Computed values

formula, space group, functional, result
AgZnF3, Pm-3m, r2SCAN, enthalpy of formation -2.00 eV atom⁻¹
Na2GaRhO4, "P2/m, no. 10", r2SCAN, electron effective mass mn* (density of states) 0.86 mₑ; effective density of states in the conduction band at room temperature 2e+19 cm⁻³; ΔE to next CB 1.01 eV; effective hole mass 2.5 mₑ; valence band DOS mass 3.1 mₑ; Nv at room temperature 1.4e+20 cm⁻³